Computed values

compound	symmetry	case	theory	calculated electronic band gap [eV]	measured
CaLu₂O₄	Fd-3m	-	HSE06 hybrid DFT	5.4	-
BiP₂Y₃	P-3m1	-	HSE06 hybrid DFT	0.0	-
Zr2RuGe2	P4/mbm	-	DFT (PBEsol)	0.0	-
CuS2O7	P-1	-	mBJ	3.2	-
S	P21/c	-1.2% uniaxial strain along [001]	HSE06+D3	3.5	unstrained S (Fddd): band gap = 2.5 eV
Al₄As₅In₂Sb	P3m1	at 4 gigapascals	B3PW91	1.7	-
CoIr₉Ru₂	P4/mmm	(100) in-plane biaxial strain of +1%	r2SCAN meta-GGA	0.0	-
CaO2	Pa-3	-	HSE06 hybrid DFT	5.8	-
KLuTe₂	R-3m	-	PBEsol+SOC	0.8	-
C₁₀H₁₀Cl₂ZnN₆O₂	P-1	-	evGW@r2SCAN	6.1	-
C₄H₈N₃O₄P	P1	at 3 gigapascals	HSE06+D3	4.5	-
Mg2ZnHgTe4	Pm	-	DFT (PBEsol)	1.0	-